First-principles data

BiAs3S6 in P21/m by r2SCAN+rVV10 => V/N 22.7 Å3/atom